bare (110)-oriented tungsten surface, ordered monolayer of the phosphonic acid C12H11O3P (R-PO(OH)2 → RPO3H* + ½ H2, R = biphenyl-4-yl) by optB88-vdW on rev-vdW-DF2 geometries (remark: not checked against measurements; a small difference, which magnifies errors) => reaction energy per added molecule (on going from 3.54 to 4.04 per nm², negative if favourable) -3.5 eV, reaction energy per added molecule (on going from 4.04 to 4.72 per nm², negative if favourable) -5.6 eV
Al/Ni-terminated NiAl(110) with adsorbed AlH3Cl by rev-vdW-DF2 (remark: this method missed its lab check) => formation energy (against Al(s), HCl(g) and H2(g)) -2.35 eV
dissociation of adsorbed AlHF2 into adsorbed AlF2 and H on Ir(111) by RPBE//rev-vdW-DF2 (remark: no saddle was found on the path) => energy of the proposed path's top relative to the gas-phase reactant -1.75 eV
CHC(C)O* + O* → CC(C)O* + OH* on Ru(10-15) by harmonic transition-state theory on rev-vdW-DF2 (remark: this method missed its lab check on barriers) => log10 of the forward rate constant in s⁻¹ (200 °C, per site at unit coverages) -2.8, log10 of the forward rate constant in s⁻¹ (300 °C, per site at unit coverages) 0.0, log10 of the forward rate constant in s⁻¹ (400 °C, per site at unit coverages) 2.1, log10 of the backward rate constant in s⁻¹ (300 °C, per site at unit coverages) 3.1
a-Si3N4 surface bearing 4.3 NH2 groups and 4.3 NH groups per nm², reaction Mo(CO)6 → MoC6O6(NH2)* (in which the surface's Si-N bond parts, with what it took from the surface in brackets) at a full inhibitor layer of hexafluoroacetylacetone (enol) (bound by Hhfac + NH2* → C5HO2F6* + NH3; 1.7 per nm²), less one molecule per cell,, simulation cell cross-section 1.16 nm² by ωB97M-V//r2SCAN+rVV10 (remark: not checked against measurements; its edge-sharing tetrahedra may be unusually reactive; one patch of a glass that a learned potential made; the slab has a lower form) => transition-state energy (relative to the separated reactants) 0.90 eV, activation barrier (from the adsorbed state) 1.69 eV, shift of the transition-state energy by the inhibitor (inhibited less uninhibited surface, each at its best site) -0.27 eV, reaction energy (from the separated reactants to the adsorbed products) -0.44 eV
gaseous BF, name: boron monofluoride by binary-encounter-Bethe (BEB) theory on Hartree-Fock orbitals with an ωB97M-V threshold (remark: not checked against measurements) => electron-impact ionization rate coefficient (Maxwellian electrons, kT = 2 eV) 5.8e-17 m³/s, electron-impact ionization rate coefficient (Maxwellian electrons, kT = 3 eV) 5e-16 m³/s, electron-impact ionization rate coefficient (Maxwellian electrons, kT = 5 eV) 3.3e-15 m³/s, electron-impact ionization rate coefficient (Maxwellian electrons, kT = 10 eV) 1.7e-14 m³/s
(Y, Nb)-codoped t-HfO2 (P42/nmc) with dopants on 6.25% and 6.25% of cation sites, respectively, no applied stress, one SQS realization with cell contents Hf28Y2Nb2O64 by PBEsol (remark: the same calculation in r2SCAN+rVV10 missed its lab check; the tetragonal cell is distorted, and is tetragonal only on average; the cell is held, and may deform if free) => mean static permittivity (at fixed strain) 44.8, lowest principal static permittivity (at fixed strain) 22.1, middle principal static permittivity (at fixed strain) 54.1, highest principal static permittivity (at fixed strain) 58.2
dissociation of adsorbed CCHNHC into adsorbed CCHNC and H on Ni(111) by rev-vdW-DF2 (remark: not checked against measurements) => reaction energy (each species adsorbed separately) 0.07 eV